First-principles data

the monoclinic cadmium metastannate (001) surface in C2/m (t_film = 14.1 Å) was studied in DFT (PBEsol), where its electron affinity equals 6.08 eV.

NaSi2 in P4132 was studied in PET-OMat-S+D3(BJ) (machine-learned potential) (remark: doubtful: the cell isn't fully relaxed), where its formation energy equals 0.13 eV/atom.

The (110) surface of InAlN2 in I-42d (5.0 Å film) was studied in DFT (PBE), where its ionization potential equals 4.99 eV.

Within DFT (PBE), an ultrathin sheet of In3GaSe3S (remark: doubtful) is found to have an electron affinity of 4.39 eV.

Within DFT (PBE), the tetragonal tungsten silicide (001) surface (t_film = 15.7 Å) is found to have a work function of 4.55 eV. Experiment gives WSi2 (I4/mmm) a work function of 4.62 eV.

the trigonal carborundum (11-20) surface in P3m1 (t_film = 9.3 Å) was studied in DFT (PBEsol), where its mean distance to the nearest neighbour equals 1.737 Å, its distance between the film's outermost nuclei equals 7.850 Å and its shortest distance between two atoms equals 1.360 Å.

triclinic In2GaP3 in P1 was studied in DFT (PBEsol), where its hole mass (harmonic mean over directions) equals 0.144 m_e.

Within vdW-DF-C09, the hexagonal indium(III) nitride (10-10) surface (t_film = 12.3 Å) is found to have an electron affinity of 4.84 eV. In experiments on InN (P63mc), the electron affinity is 5.8 eV.

Within PBE+D3(BJ), the point defect Vac_Se (q = 0) (site 7 of 7) in monoclinic W2Mo2Se7Te in Pm (supercell size: 24 atoms, reference: pure elements) is found to have a formation energy of 3.28 eV.

Within DFT (PBEsol), the ThCr2Si2-type BaRu2As2 (101) surface (t_film = 7.8 Å) is found to have a density of states within about 0.2 eV of the Fermi level of 0.955 states/eV per atom.

The point defect Vac_O (q = 0) in tetragonal InLiO in P4/mmm (24-atom supercell, -1.5% in-plane biaxial strain, (001)-oriented in the ordered crystal's frame, pure-element reservoirs) was studied in DFT (PBEsol), where its formation energy equals 1.94 eV.

Within DFT (PBEsol), the Cu3Au-type MnNi3 (111) surface (t_film = 8.1 Å) is found to have a work function of 4.97 eV.

Within r2SCAN meta-GGA, calcite-type ferric borate in R-3c is found to have a lattice constant a of 4.624 Å and a lattice constant c of 14.49 Å. In experiments on it, a = 4.628, c = 14.488 Å (calcite type, 298 K, X-ray powder diffraction).

The (001) surface of rock-salt PbTe in Fm-3m (13.1 Å film) was studied in r2SCAN meta-GGA (remark: doubtful: it includes the strain energy of another functional's geometry), where its surface energy equals 0.20 J/m2.

Within LAK, a neutral H interstitial in L12 Ag3In in Pm-3m (32-atom cell, In-rich) (remark: doubtful: it includes the strain energy of another functional's geometry) is found to have a formation energy of 1.18 eV.

The point defect Se_Sn (q = 0) (site 3 of 4) in triclinic Sn4S7Se in P1 (supercell size: 24 atoms, reference: pure elements) was studied in r2SCAN+D3(BJ), where its formation energy equals 2.65 eV.

Within r2SCAN meta-GGA, the point defect Sb_Sn (site 1 of 2) in monoclinic Sn2Si3GeN8 in Pm (substitution level 1/4) is found to have a substitution energy of 1.74 eV.

Within DFT (PBEsol), the (11-20) surface of Cu2AsBr in P3m1 (5.3 Å film) is found to have an electron affinity of 4.50 eV.

Within PET-OMat-S (machine-learned potential), tetragonal PtNiGeSi in P4mm is found to have a shear modulus (Hill average) of 45.44 GPa, a Young's modulus (Hill average) of 123.8 GPa, an elastic constant C11 of 157.9 GPa, an elastic constant C12 of 133.1 GPa, an elastic constant C13 of 125.5 GPa and an elastic constant C33 of 311.9 GPa.

Within DFT-LDA, orthorhombic Si2GeN4 in Imma (remark: doubtful: it includes the strain energy of another functional's geometry) is found to have an energy of mixing from Ge3N4 and Si3N4 in the Fd-3m structure of 61.93 meV/atom.

Within DFT (PBEsol), the orthorhombic TaNb3N4 (100) surface in Imm2 (t_film = 5.9 Å) is found to have a density of states within about 0.2 eV of the Fermi level of 0.658 states/eV per atom.

Within DFT-LDA, tetragonal Hf3Ge2 in P4/mbm is found to have a density of states within about 0.4 eV of the Fermi level of 0.646 states/eV per atom.

the orthorhombic HfTiSi (001) surface in Cmcm (t_film = 10.7 Å) was studied in r2SCAN meta-GGA, where its work function equals 3.88 eV.

An ultrathin sheet of rhombohedral NiO8ICl in R3 (2-layer slab) was studied in r2SCAN meta-GGA, where its magnetic moment equals 0.18 μB/atom.

The (10-10) surface of MgTe in P6422 (14.2 Å film) was studied in MS2, where its calculated band gap equals 1.98 eV. Experiment gives bulk MgTe (phase not stated) a band gap of 3.5 eV (approximate value).

The point defect Vac_S (q = 0) in hexagonal cadmium(II) sulfide (36-site supercell, μ_Cd at the Cd-rich limit) was studied in DFT (PBEsol), where its formation energy equals 1.51 eV.

Within HSE06 hybrid DFT, a sheet of PtS2 in P-3m1 (3 layers) is found to have a calculated smallest direct gap of 1.734 eV.

Within DFT (PBE), the rhombohedral Li3Al2 (0001) surface in R-3m (t_film = 14.1 Å) is found to have a surface energy of 1.90 J/m2.

The point defect Sb_Si (next to 4 Pd and 4 Pt) in monoclinic Pt2Pd2GeSi in Cm (substitution level 1/6) was studied in r2SCAN meta-GGA (remark: doubtful: it includes the strain energy of another functional's geometry), where its substitution energy equals 1.56 eV.

Within rev-vdW-DF2, an ultrathin sheet of 2H-tungsten telluride (3-layer slab) is found to have an electron effective mass of 0.45 m_e.

tetragonal Sc3Al2N5 in I4/mmm was studied in r2SCAN meta-GGA, where its volume equals 10.4 Å³/atom.

The point defect Vac_As (q = 0) (next to 4 Al) in trigonal GaAl2PAs2 in P3m1 (24-atom supercell, +1.5% in-plane biaxial strain, (0001)-oriented in the ordered crystal's frame, pure-element reservoirs) was studied in MACE-MPA-0+D3(BJ) (machine-learned potential), where its formation energy equals 3.60 eV.